r2SCAN+rVV10 run on bare Rh(111), surface Rh atom (bonded to 9 Rh, and to Cl and W of the adsorbate; 0.1 Å above the adsorbate-free surface's top heavy atom; one of 2 alike) beside reacted WCl6 (split into Cl5W (on Rh) and Cl (on Rh)), coverage 1.01 per nm² (remark: other products may be lower) finished: shortest Rh–Rh bond length = 2.67 angstrom, d_max(Rh–Rh) = 2.76 angstrom, bond length between surface Rh and adsorbate Cl = 2.39 angstrom, bond length between surface Rh and adsorbate W = 2.70 angstrom